Relaxed structures from a DFT study of these cases:
- an O vacancy with added 2 H near the interface of amorphous Hf0.5Zr0.5O2 on amorphous SiO2
- an O vacancy near the interface of amorphous Hf0.5Zr0.5O2 on amorphous SiO2

They can include metastable forms and reference structures, such as a clean host or a free molecule. Learned potentials proposed many of the starting structures, and made any amorphous part.

A periodic cell (H2Hf20O149Si35Zr20, charge +2), relaxed in HSE06:
226
Lattice="11 0 0 0 11 0 0 0 24.4819" pbc="T T T"
Si 7.959 2.347 0.201
O 7.04 3.721 0.177
Zr 3.252 10.715 0.3
O 0.699 8.635 0.441
O 1.161 3.264 0.546
Hf 4.307 7.568 0.92
O 7.006 1.234 0.962
O 9.271 2.786 1.08
Zr 10.635 4.675 1.072
O 8.752 5.792 1.172
O 6.224 8.031 1.215
Hf 10.748 10.223 1.258
O 1.523 0.208 1.372
O 8.991 8.68 1.405
Zr 7.258 10.062 1.522
O 3.949 0.82 1.936
O 9.071 0.134 2.032
O 3.425 9.242 1.957
Zr 2.215 2.104 2.07
O 0.531 5.96 2.33
O 4.159 3.272 2.453
O 3.361 6.668 2.476
Hf 5.636 1.891 2.743
Hf 7.785 4.903 2.695
O 0.206 1.712 3.043
O 7.363 2.932 3.006
O 0.173 9.031 2.976
O 5.86 10.781 3.006
Hf 9.234 1.898 3.115
O 9.708 4.177 3.142
Hf 1.656 7.622 3.313
O 1.721 3.655 3.367
O 5.878 5.348 3.39
O 7.579 9.148 3.359
Zr 9.335 8.208 3.492
Zr 3.82 4.943 3.58
Zr 3.726 10.447 3.586
O 8.193 6.466 3.927
O 2.548 1.034 4.006
Zr 0.246 5.031 4.319
O 8.247 0.58 4.471
O 2.124 5.995 4.619
O 10.897 7.115 4.593
O 2.772 8.748 4.562
O 5.296 1.669 4.698
Hf 1.066 2.071 4.947
Zr 6.753 10.076 4.946
O 9.865 2.433 5.27
O 3.767 3.845 5.32
Zr 6.563 6.169 5.301
O 4.732 10.119 5.299
O 0.201 0.241 5.509
O 4.491 6.258 5.482
O 6.208 8.156 5.516
O 9.135 8.856 5.454
O 7.259 4.294 5.583
O 1.154 3.907 5.801
O 9.976 5.259 5.958
Zr 9.213 0.521 6.218
Hf 4.235 8.262 6.164
Hf 4.342 2.205 6.36
Zr 8.802 3.735 6.548
Hf 2.691 5.161 6.549
Zr 9.918 7.286 6.48
O 2.274 1.518 6.689
O 7.407 10.686 6.821
O 7.975 6.6 6.956
Zr 1.232 10.534 7.048
O 0.378 8.557 7.18
O 2.806 9.355 7.323
O 8.363 1.922 7.408
O 0.968 5.912 7.636
O 3.313 6.845 7.63
O 4.747 0.57 7.655
O 5.76 2.857 7.654
O 3.271 3.753 7.929
O 5.072 8.702 8.017
O 10.405 10.972 7.956
Zr 6.662 1.036 8.317
O 0.318 3.141 8.26
O 5.7 5.684 8.346
Hf 1.665 7.7 8.52
O 8.88 4.306 8.587
O 2.036 0.199 8.866
Zr 1.988 2.26 8.851
Hf 7.684 6.054 8.894
O 9.742 6.758 9.039
Hf 3.999 10.203 8.972
Zr 10.938 4.814 9.153
Hf 5.048 3.914 9.424
Hf 4.805 7.227 9.432
O 6.13 10.487 9.615
O 3.753 2.212 9.833
O 6.909 7.642 9.762
O 3.138 8.436 9.751
O 8.637 1.042 9.942
O 0.526 9.053 9.852
Zr 10.509 10.802 9.885
O 6.302 2.231 10.066
O 1.043 6.451 10.144
O 6.9 4.685 10.289
O 3.819 5.634 10.354
Hf 8.128 3.148 10.547
O 0.482 1.384 10.581
O 1.56 3.958 10.572
O 9.17 9.348 10.685
H 8.195 0.668 10.756
Zr 10.385 7.637 10.804
O 9.991 3.941 10.91
Zr 7.104 9.336 10.93
O 5.134 8.43 11.243
O 3.979 10.758 11.237
H 4.76 3.682 11.425
Hf 4.353 1.801 11.703
Hf 2.234 5.639 11.706
O 8.845 6.594 11.651
Hf 0.385 2.883 11.919
O 7.496 10.982 12.053
Si 4.25 9.432 12.159
O 8.183 2.463 12.387
O 2.558 2.135 12.508
O 0.678 7.077 12.456
O 7.262 8.192 12.907
O 2.96 8.809 12.884
Si 7.303 1.259 13.047
O 5.747 1.688 13.048
Si 8.375 6.992 13.125
O 0.998 4.426 13.233
O 3.388 6.078 13.251
O 5.294 9.796 13.379
O 0.324 1.859 13.642
O 9.612 7.757 13.841
Si 1.869 1.515 13.886
O 2.093 10.948 13.88
Si 0.184 7.411 13.991
O 7.758 5.847 14.054
Si 6.241 8.705 14.127
Si 2.312 9.423 14.252
O 7.796 0.883 14.532
O 9.662 4.209 14.545
Si 4.338 6.148 14.543
O 5.412 7.389 14.487
O 0.907 8.721 14.536
Si 0.242 4.597 14.718
O 5.043 4.693 14.697
O 0.417 6.184 14.984
O 2.679 2.182 15.075
Si 8.342 4.873 15.229
O 7.216 9.394 15.208
O 3.261 9.291 15.528
Si 7.87 10.822 15.731
O 7.2 3.855 15.763
Si 5.589 3.913 16.018
O 3.587 6.401 15.965
O 0.716 3.861 16.058
O 4.957 2.435 16.244
O 9.387 10.814 16.308
Si 3.428 1.976 16.494
O 8.822 5.783 16.469
O 7 0.242 17.014
O 3.219 0.469 16.98
O 0.411 1.377 16.976
Si 3.462 9.89 17.018
Si 0.974 2.878 17.326
O 5.066 4.729 17.327
Si 4.325 6.176 17.398
O 4.979 9.717 17.431
O 2.579 2.869 17.542
Si 10.111 0.581 17.552
O 5.549 7.193 17.642
Si 8.958 5.744 18.078
O 2.566 9.069 18.064
Si 6.283 10.315 18.111
O 9.219 1.713 18.318
O 10.317 6.481 18.52
O 8.823 4.237 18.605
O 3.246 6.495 18.555
O 7.128 9.017 18.584
O 0.251 3.329 18.7
O 10.448 10.504 18.707
O 7.788 6.516 18.807
Si 6.573 7.517 18.842
Si 9.712 3.025 19.141
Si 2.678 7.896 19.18
O 5.996 0.205 19.415
O 1.234 7.651 19.765
Si 10.717 7.202 19.907
Si 9.89 10.143 20.188
O 5.926 7.273 20.298
O 9.865 8.534 20.284
O 3.618 8.395 20.413
O 8.412 10.728 20.478
Si 6.97 0.422 20.678
O 9.547 2.862 20.755
O 7.114 2.007 20.892
O 10.536 6.133 21.122
Si 4.694 7.556 21.29
O 10.881 10.837 21.274
Si 8.244 2.797 21.722
O 3.954 6.218 21.824
O 6.235 10.819 21.974
O 7.718 4.264 22.135
O 5.319 8.419 22.53
O 1.062 7.521 22.612
Si 0.41 0.301 22.714
O 0.988 1.832 22.693
Si 10.707 6.575 22.669
O 2.587 4.062 22.898
O 5.172 4.162 22.881
Si 3.856 5.102 23.008
Si 6.063 9.734 23.121
O 1.712 10.265 23.065
O 8.429 2.021 23.159
O 9.44 7.426 23.15
Si 6.656 4.608 23.311
Si 1.936 2.772 23.629
Si 1.575 8.656 23.597
O 10.878 5.369 23.743
O 6.741 6.149 23.684
O 10.412 0.013 23.924
O 7.463 9.391 23.883
O 3.135 8.598 24.037
O 3.014 1.77 24.326
O 3.887 5.9 24.409
O 5.206 10.33 24.372
Hf 8.036 7.421 24.479

A periodic cell (H2Hf20O149Si35Zr20, charge +2), relaxed in HSE06:
226
Lattice="11 0 0 0 11 0 0 0 24.4819" pbc="T T T"
Si 7.954 2.346 0.193
O 7.037 3.724 0.169
Zr 3.256 10.709 0.295
O 0.706 8.629 0.435
O 1.164 3.261 0.533
Hf 4.308 7.561 0.917
O 7.006 1.233 0.957
O 9.268 2.786 1.069
Zr 10.635 4.669 1.057
O 8.755 5.791 1.15
O 6.226 8.025 1.207
Hf 10.75 10.219 1.25
O 1.526 0.203 1.36
O 8.989 8.679 1.395
Zr 7.256 10.06 1.518
O 3.955 0.812 1.926
O 3.424 9.236 1.948
O 9.073 0.131 2.023
Zr 2.222 2.099 2.056
O 0.531 5.956 2.314
O 4.162 3.26 2.442
O 3.357 6.661 2.467
Hf 7.777 4.899 2.663
Hf 5.638 1.886 2.754
O 0.21 1.721 3.027
O 7.364 2.93 3
O 0.168 9.029 2.967
O 5.856 10.779 3.009
Hf 9.236 1.897 3.103
O 9.703 4.178 3.12
Hf 1.651 7.617 3.299
O 1.739 3.659 3.351
O 5.869 5.337 3.372
O 7.572 9.145 3.35
Zr 9.328 8.202 3.477
Zr 3.803 4.927 3.568
Zr 3.724 10.441 3.578
O 8.181 6.457 3.903
O 2.545 1.027 3.982
Zr 0.24 5.027 4.301
O 8.237 0.574 4.456
O 2.773 8.74 4.546
O 2.114 5.992 4.608
O 10.889 7.111 4.576
O 5.3 1.676 4.712
Hf 1.076 2.066 4.934
Zr 6.75 10.067 4.949
O 9.866 2.429 5.242
O 3.773 3.842 5.314
Zr 6.549 6.159 5.275
O 4.727 10.117 5.298
O 9.12 8.847 5.438
O 0.209 0.244 5.502
O 4.476 6.257 5.474
O 6.197 8.147 5.503
O 7.225 4.288 5.595
O 1.149 3.905 5.785
O 9.96 5.255 5.922
Hf 4.223 8.258 6.148
Zr 9.211 0.518 6.197
Hf 4.371 2.218 6.388
Zr 8.794 3.727 6.52
Hf 2.681 5.159 6.533
Zr 9.907 7.275 6.462
O 2.292 1.522 6.667
O 7.41 10.674 6.83
O 7.961 6.588 6.936
Zr 1.217 10.534 7.056
O 0.356 8.562 7.15
O 2.788 9.343 7.308
O 8.348 1.918 7.365
O 0.939 5.921 7.619
O 3.29 6.839 7.631
O 4.776 0.57 7.676
O 5.792 2.841 7.714
O 3.283 3.745 7.897
O 10.392 10.994 7.936
O 5.058 8.693 8.003
O 0.316 3.15 8.239
O 5.674 5.672 8.335
Zr 6.705 1.015 8.361
O 8.892 4.304 8.541
Hf 1.629 7.713 8.506
O 2.087 0.213 8.832
Zr 1.986 2.258 8.809
Hf 7.669 6.003 8.859
O 9.71 6.753 9.041
Hf 3.981 10.199 8.95
Zr 10.919 4.811 9.144
Hf 5.033 3.907 9.44
Hf 4.754 7.202 9.394
O 6.15 10.434 9.639
O 6.883 7.599 9.748
O 3.102 8.435 9.738
O 3.706 2.254 9.836
O 0.433 9.091 9.799
O 8.584 1.083 9.906
Zr 10.331 10.873 9.875
O 1.023 6.466 10.132
O 6.201 2.166 10.176
O 6.907 4.606 10.222
O 3.795 5.623 10.342
Hf 8.133 3.049 10.548
O 0.45 1.356 10.557
O 1.537 3.975 10.551
O 9.094 9.344 10.716
Zr 10.378 7.662 10.784
O 9.969 3.893 10.894
Zr 7.057 9.216 10.895
H 7.972 0.497 11.245
O 5.094 8.365 11.236
O 3.986 10.741 11.204
H 4.731 3.699 11.451
Hf 4.401 1.792 11.66
Hf 2.209 5.644 11.698
O 8.846 6.61 11.659
Hf 0.404 2.867 11.885
O 7.539 0.072 12.053
Si 4.242 9.416 12.13
O 8.145 2.518 12.444
O 0.672 7.099 12.447
O 2.575 2.116 12.465
O 7.277 8.206 12.913
O 2.971 8.812 12.893
Si 7.273 1.341 13.125
O 5.713 1.688 13.112
Si 8.391 7.001 13.136
O 0.986 4.428 13.206
O 3.37 6.077 13.241
O 5.338 9.804 13.305
O 0.343 1.861 13.617
Si 1.892 1.519 13.851
O 9.619 7.767 13.864
O 2.101 10.95 13.888
Si 0.193 7.416 13.989
O 7.752 5.868 14.064
Si 6.234 8.708 14.115
Si 2.324 9.428 14.259
O 9.654 4.216 14.531
Si 4.324 6.152 14.527
O 5.388 7.403 14.455
O 7.789 0.878 14.562
O 0.926 8.716 14.55
Si 0.237 4.593 14.695
O 5.045 4.705 14.685
O 2.693 2.196 15.044
O 0.426 6.177 14.968
Si 8.341 4.88 15.225
O 7.187 9.398 15.213
O 3.29 9.297 15.524
O 7.196 3.857 15.75
Si 7.853 10.809 15.759
O 0.707 3.848 16.032
Si 5.585 3.921 16.007
O 3.586 6.41 15.953
O 4.96 2.442 16.232
O 9.37 10.798 16.325
Si 3.429 1.984 16.468
O 8.822 5.78 16.471
O 6.973 0.237 17.03
O 3.223 0.476 16.956
O 0.403 1.369 16.965
Si 3.454 9.898 17.019
Si 0.968 2.873 17.304
O 5.058 4.733 17.316
Si 4.33 6.186 17.383
O 2.573 2.87 17.517
O 4.955 9.71 17.482
Si 10.109 0.576 17.556
O 5.571 7.189 17.613
Si 8.96 5.741 18.078
O 2.534 9.082 18.051
Si 6.268 10.312 18.137
O 9.217 1.709 18.319
O 3.258 6.518 18.54
O 10.322 6.476 18.514
O 8.819 4.235 18.606
O 7.126 9.016 18.59
O 0.249 3.329 18.68
O 10.451 10.502 18.709
O 7.796 6.52 18.81
Si 6.574 7.512 18.832
Si 9.716 3.024 19.137
Si 2.673 7.91 19.168
O 5.992 0.204 19.438
O 1.236 7.645 19.761
Si 10.719 7.198 19.902
Si 9.892 10.139 20.189
O 5.908 7.259 20.276
O 9.865 8.529 20.278
O 3.614 8.41 20.4
O 8.414 10.725 20.482
Si 6.978 0.432 20.689
O 9.562 2.866 20.753
O 7.129 2.018 20.88
O 10.537 6.128 21.114
Si 4.687 7.564 21.276
O 10.888 10.831 21.27
Si 8.256 2.804 21.717
O 3.946 6.231 21.82
O 6.246 10.847 21.995
O 7.732 4.271 22.131
O 5.327 8.435 22.501
O 1.065 7.518 22.603
Si 0.418 0.297 22.709
O 0.996 1.827 22.683
Si 10.711 6.573 22.66
O 2.594 4.059 22.887
O 5.178 4.17 22.857
Si 3.859 5.104 22.997
O 9.445 7.427 23.139
Si 6.068 9.739 23.117
O 1.718 10.26 23.06
O 8.429 2.022 23.151
Si 6.659 4.613 23.299
Si 1.943 2.769 23.618
Si 1.581 8.65 23.59
O 10.881 5.364 23.73
O 6.74 6.153 23.672
O 10.416 0.01 23.915
O 7.467 9.39 23.876
O 3.142 8.59 24.027
O 3.019 1.767 24.318
O 3.894 5.893 24.402
O 5.211 10.32 24.376
Hf 8.039 7.423 24.466

A periodic cell (H2Hf20O149Si35Zr20, charge +1, net moment 1 μB), relaxed in HSE06:
226
Lattice="11 0 0 0 11 0 0 0 24.4819" pbc="T T T"
O 7.015 3.636 0.105
Hf 7.984 7.369 0.089
Si 7.981 2.312 0.17
Zr 3.228 10.696 0.287
O 0.709 8.6 0.493
O 1.123 3.271 0.564
O 7.03 1.178 0.908
Hf 4.287 7.552 0.914
O 9.285 2.756 1.061
Zr 10.557 4.666 1.102
O 6.198 8.032 1.238
O 8.667 5.746 1.274
Hf 10.731 10.191 1.286
O 1.489 0.201 1.377
O 8.981 8.664 1.454
Zr 7.301 10.067 1.552
O 3.934 0.811 1.911
O 3.449 9.256 1.92
O 9.084 0.143 2.059
Zr 2.195 2.092 2.064
O 0.505 5.944 2.341
O 4.148 3.269 2.406
O 3.323 6.678 2.455
Hf 5.631 1.885 2.674
O 7.357 2.894 2.922
Hf 7.75 4.892 2.897
O 0.168 9.049 3.024
O 5.87 10.798 2.988
O 0.213 1.727 3.07
Hf 9.247 1.919 3.143
O 9.723 4.153 3.165
Hf 1.63 7.617 3.326
O 1.744 3.655 3.379
O 5.817 5.413 3.378
O 7.61 9.211 3.423
Zr 3.8 4.933 3.53
Zr 9.342 8.227 3.61
Zr 3.728 10.452 3.568
O 2.558 1.042 3.995
O 8.17 6.552 3.987
Zr 0.262 5.024 4.337
O 8.296 0.615 4.507
O 2.796 8.761 4.528
O 2.149 5.995 4.602
O 10.934 7.098 4.622
O 5.343 1.707 4.651
Hf 1.093 2.105 4.96
Zr 6.773 10.159 4.979
O 7.379 4.338 5.197
O 9.861 2.539 5.323
O 3.832 3.914 5.298
O 4.745 10.175 5.286
Zr 6.539 6.236 5.362
O 4.493 6.338 5.542
O 0.195 0.324 5.555
O 6.24 8.216 5.554
O 9.117 8.745 5.572
O 1.217 3.928 5.824
O 10.03 5.24 5.99
Hf 4.236 8.345 6.176
Zr 9.231 0.696 6.29
Hf 4.413 2.262 6.312
Hf 2.727 5.247 6.533
Zr 8.68 3.917 6.571
Zr 9.963 7.229 6.609
O 2.335 1.581 6.655
O 7.426 10.798 6.841
O 7.941 6.284 6.98
O 0.418 8.604 7.135
Zr 1.185 10.571 7.098
O 2.813 9.451 7.311
O 8.343 2.079 7.436
O 5.823 2.949 7.6
O 0.989 5.969 7.587
O 4.749 0.669 7.655
O 3.34 6.91 7.658
O 3.342 3.83 7.894
O 10.364 0.016 7.985
O 5.072 8.796 7.994
Zr 6.662 1.113 8.343
O 0.336 3.132 8.403
O 5.742 5.713 8.396
Hf 1.661 7.756 8.531
Zr 2.086 2.358 8.701
O 8.897 4.346 8.689
O 9.775 6.863 8.831
O 2.025 0.302 8.876
Hf 3.984 10.282 8.971
Hf 7.729 6.087 9.06
Zr 10.939 4.896 9.219
Hf 4.798 7.286 9.385
Hf 5.066 3.979 9.459
O 6.077 10.553 9.617
O 6.851 7.742 9.67
O 3.149 8.524 9.732
O 3.756 2.264 9.844
O 0.512 9.033 9.821
O 8.53 1.047 9.899
Zr 10.403 10.71 9.94
O 6.27 2.282 10.081
O 1.173 6.454 10.088
O 6.888 4.685 10.345
O 3.875 5.653 10.328
Hf 8.155 3.152 10.559
O 1.598 3.925 10.628
O 9.077 9.272 10.624
H 8.107 0.695 10.731
O 0.255 1.142 10.929
Zr 10.455 7.547 10.874
Zr 7.067 9.371 10.9
O 10.014 3.871 10.963
O 5.112 8.426 11.257
O 3.994 10.779 11.283
O 8.639 6.472 11.359
H 4.705 3.729 11.483
Hf 4.339 1.822 11.709
Hf 2.311 5.583 11.686
Hf 0.413 2.826 11.946
O 7.483 10.984 12.066
Si 4.254 9.438 12.185
O 8.142 2.472 12.402
O 0.883 6.994 12.42
O 2.546 2.07 12.549
O 7.26 8.129 12.837
Si 8.332 6.883 12.876
O 2.942 8.87 12.914
Si 7.282 1.259 13.056
O 5.721 1.671 13.069
O 3.474 6.074 13.233
O 1.037 4.423 13.259
O 9.713 7.657 13.319
O 5.319 9.743 13.412
O 0.346 1.994 13.795
O 7.861 5.8 13.949
Si 0.223 7.336 13.87
Si 1.861 1.53 13.963
O 1.94 10.95 14.001
Si 6.303 8.651 14.103
Si 2.24 9.425 14.272
O 7.79 0.876 14.538
Si 4.383 6.125 14.543
O 5.499 7.335 14.529
O 0.845 8.663 14.49
O 9.676 4.12 14.615
Si 0.253 4.545 14.712
O 5.054 4.654 14.714
O 0.275 6.165 14.94
O 2.772 2.159 15.103
O 7.326 9.342 15.146
Si 8.37 4.873 15.205
O 3.177 9.271 15.556
Si 7.924 10.783 15.699
O 7.219 3.879 15.767
Si 5.613 3.896 16.039
O 3.608 6.389 15.954
O 0.791 3.911 16.088
O 5.018 2.409 16.305
O 9.448 10.807 16.267
O 8.79 5.848 16.426
Si 3.482 1.955 16.537
O 7.061 0.15 17.002
O 3.253 0.453 17.036
O 0.455 1.396 16.952
Si 3.463 9.868 17.027
Si 1.02 2.891 17.329
O 5.069 4.715 17.338
Si 4.316 6.154 17.399
O 5.003 9.677 17.359
Si 10.156 0.587 17.513
O 2.622 2.859 17.571
O 5.53 7.171 17.679
Si 8.96 5.758 18.033
O 2.588 9.058 18.102
Si 6.289 10.262 18.089
O 9.244 1.711 18.264
O 8.86 4.23 18.502
O 3.22 6.465 18.544
O 10.311 6.493 18.509
O 7.1 8.97 18.631
O 0.278 3.317 18.704
O 10.505 10.523 18.68
O 7.783 6.475 18.809
Si 6.559 7.465 18.878
Si 9.723 3.024 19.094
Si 2.679 7.864 19.195
O 5.992 0.191 19.366
O 1.238 7.611 19.79
Si 10.704 7.199 19.91
O 9.874 8.552 20.249
Si 9.915 10.16 20.151
O 5.922 7.189 20.331
O 3.636 8.357 20.416
O 8.434 10.752 20.382
Si 6.976 0.394 20.628
O 9.514 2.872 20.7
O 7.093 1.974 20.887
O 10.466 6.151 21.132
Si 4.689 7.51 21.314
O 10.87 10.84 21.273
Si 8.23 2.782 21.692
O 3.906 6.195 21.836
O 6.288 10.715 21.906
O 7.679 4.243 22.092
O 5.323 8.366 22.548
O 0.981 7.514 22.636
Si 0.372 0.276 22.735
O 0.934 1.813 22.725
Si 10.62 6.575 22.693
O 2.543 4.046 22.904
O 5.138 4.143 22.856
Si 3.822 5.073 23.018
O 8.474 2.01 23.119
Si 6.064 9.702 23.108
O 1.674 10.238 23.081
O 9.36 7.422 23.192
Si 6.63 4.568 23.29
Si 1.884 2.766 23.65
Si 1.542 8.626 23.62
O 6.725 6.101 23.702
O 10.783 5.356 23.756
O 7.43 9.367 23.929
O 10.371 10.95 23.931
O 3.11 8.558 24.018
O 2.969 1.767 24.335
O 5.138 10.367 24.259
O 3.869 5.866 24.419

A periodic cell (Hf20O150Si35Zr20), relaxed in r2SCAN:
225
Lattice="11 0 0 0 11 0 0 0 24.4819" pbc="T T T"
O 7.083 3.719 0.038
Hf 8.039 7.361 0.102
Si 8.029 2.395 0.16
Zr 3.307 10.758 0.223
O 0.784 8.688 0.435
O 1.222 3.298 0.523
O 7.058 1.278 0.896
Hf 4.329 7.587 0.899
O 9.337 2.814 1.062
Zr 10.634 4.666 1.136
O 6.247 7.986 1.183
Hf 10.808 10.297 1.237
O 1.591 0.267 1.261
O 9.075 8.747 1.336
Zr 7.304 10.114 1.444
O 8.705 5.888 1.482
O 4 0.874 1.861
O 3.412 9.255 1.893
O 9.102 0.173 1.956
Zr 2.258 2.137 2.054
O 0.648 5.937 2.289
O 4.235 3.348 2.465
O 3.437 6.7 2.474
Hf 5.704 1.944 2.695
O 0.246 9.112 2.927
O 5.878 10.805 2.908
O 0.259 1.619 2.977
O 7.416 3.01 2.958
Hf 9.301 1.927 3.086
O 9.834 4.162 3.208
Hf 7.888 4.99 3.184
O 7.569 9.117 3.25
Hf 1.689 7.657 3.266
O 1.721 3.608 3.405
Zr 9.371 8.252 3.37
Zr 3.742 10.471 3.517
Zr 3.951 5.017 3.647
O 5.958 5.47 3.608
O 2.588 1.045 3.93
O 8.234 0.611 4.333
O 8.366 6.643 4.314
Zr 0.384 5.035 4.36
O 10.958 7.148 4.455
O 2.752 8.79 4.537
O 5.385 1.703 4.632
O 2.207 6.022 4.636
Zr 6.738 10.089 4.838
Hf 1.157 2.031 4.981
O 10.027 2.376 5.181
O 4.737 10.173 5.223
O 9.265 9.094 5.28
O 3.91 3.892 5.35
O 7.646 4.407 5.404
O 6.187 8.158 5.451
O 0.33 0.196 5.611
O 4.485 6.304 5.609
Zr 6.536 6.198 5.697
O 1.291 3.904 5.841
Zr 9.251 0.371 6.065
O 10.188 5.334 6.077
Hf 4.173 8.377 6.171
Zr 9.839 7.349 6.278
Hf 4.491 2.201 6.357
O 2.465 1.64 6.611
Zr 9.063 3.644 6.589
Hf 2.791 5.179 6.616
O 7.34 10.654 6.696
O 8.051 6.763 7.089
Zr 0.934 10.105 7.146
O 8.424 1.832 7.183
O 0.528 8.052 7.159
O 2.87 9.723 7.343
O 3.2 7.029 7.507
O 4.917 0.562 7.552
O 5.957 2.897 7.608
O 9.888 10.296 7.731
O 5.14 8.739 7.925
O 3.467 3.696 7.956
O 0.04 3.031 8.054
O 1.29 5.51 8.054
O 5.838 5.754 8.13
Zr 6.804 0.98 8.254
Zr 1.871 2.246 8.528
O 8.802 4.229 8.533
O 0.982 0.419 8.665
Hf 1.695 7.413 8.84
Hf 7.801 6.029 8.991
Hf 4.06 10.339 8.984
Hf 5.136 4.006 9.28
Zr 10.847 4.629 9.265
O 9.801 6.504 9.276
Hf 4.921 7.361 9.366
O 3.383 1.273 9.54
O 6.097 10.447 9.638
O 8.463 1.121 9.685
O 3.208 8.505 9.682
O 0.455 8.916 9.655
Zr 10.16 10.771 9.728
O 6.951 7.593 9.846
O 3.813 5.781 9.969
O 5.992 2.206 10.087
O 6.895 4.626 10.243
O 1.427 3.543 10.332
O 1.107 6.263 10.536
Hf 7.996 2.905 10.618
O 9.082 9.267 10.695
O 9.862 3.689 10.944
Zr 10.433 7.657 10.966
O 10.93 0.913 11.094
O 4.021 3.631 11.057
Zr 7.074 9.361 11.052
O 5.122 8.293 11.331
O 3.911 10.569 11.308
Hf 4.221 1.657 11.434
Hf 2.62 5.058 11.488
Hf 0.304 2.617 11.925
O 8.983 6.613 11.978
Si 4.192 9.281 12.241
O 7.381 10.893 12.232
O 2.403 1.873 12.387
O 7.872 2.438 12.491
O 0.386 7.873 12.655
O 5.451 1.556 12.954
O 1.044 4.339 13.025
Si 7.018 1.196 13.108
O 3.496 5.897 13.055
O 7.283 8.194 13.062
O 2.945 8.676 13.071
Si 8.411 7.039 13.405
O 5.237 9.725 13.438
O 0.332 1.882 13.796
Si 1.864 1.411 13.88
O 1.994 10.841 14.056
Si 0.084 7.596 14.208
Si 6.172 8.66 14.209
O 9.66 4.152 14.317
O 7.719 5.852 14.25
Si 4.33 6.031 14.423
O 9.479 7.784 14.383
Si 2.334 9.335 14.435
Si 0.258 4.555 14.475
O 5.363 7.301 14.475
O 7.435 0.922 14.647
O 5.079 4.602 14.652
O 0.453 6.131 14.734
O 2.796 2.158 14.947
O 1.003 8.64 15.018
Si 8.418 4.738 15.206
O 7.034 9.385 15.371
O 3.434 9.298 15.622
O 7.232 3.783 15.8
O 3.474 6.276 15.799
Si 7.653 10.854 15.816
O 0.715 3.86 15.86
Si 5.614 3.897 16.016
O 4.95 2.445 16.325
O 9.203 10.903 16.316
Si 3.399 1.993 16.435
O 9.148 5.414 16.479
O 0.307 1.428 16.912
O 3.103 0.505 16.962
O 6.828 0.283 17.132
Si 3.375 9.934 17.107
Si 0.9 2.941 17.169
Si 4.213 6.197 17.249
O 5.088 4.819 17.265
O 2.504 2.917 17.426
Si 10.008 0.652 17.516
O 5.317 7.357 17.498
O 4.769 9.839 17.84
Si 8.934 5.705 18.044
O 2.368 9.068 18.027
O 9.156 1.802 18.312
O 7.612 6.54 18.259
Si 6.183 10.376 18.281
O 3.108 6.471 18.403
O 0.165 3.473 18.521
O 10.189 6.552 18.581
Si 6.446 7.525 18.647
O 7.036 9.037 18.613
O 10.376 10.564 18.662
O 8.717 4.333 18.86
Si 9.702 3.098 19.135
Si 2.603 7.866 19.1
O 6.001 0.264 19.596
O 1.219 7.575 19.812
Si 10.675 7.22 19.958
O 5.906 7.123 20.125
Si 9.911 10.201 20.175
O 3.639 8.364 20.26
O 9.888 8.594 20.316
O 8.441 10.762 20.529
Si 7.04 0.515 20.785
O 9.707 2.858 20.752
O 7.234 2.101 20.895
O 10.462 6.158 21.172
Si 4.729 7.557 21.153
O 10.95 10.906 21.206
Si 8.396 2.86 21.715
O 3.962 6.281 21.787
O 7.847 4.333 22.074
O 6.35 10.987 22.137
O 5.407 8.515 22.294
O 1.061 7.496 22.635
Si 0.458 0.331 22.672
O 1.025 1.868 22.67
O 5.232 4.222 22.746
Si 10.674 6.592 22.723
O 2.623 4.113 22.853
Si 3.907 5.141 22.955
O 1.754 10.274 22.995
O 8.585 2.067 23.135
Si 6.132 9.727 23.091
Si 6.722 4.637 23.212
O 9.443 7.467 23.23
Si 1.988 2.813 23.595
O 6.799 6.177 23.599
Si 1.622 8.664 23.566
O 10.796 5.359 23.779
O 10.45 0.017 23.866
O 3.201 8.595 23.939
O 7.508 9.33 23.856
O 3.107 1.809 24.215
O 3.956 5.91 24.372
O 5.269 10.248 24.383
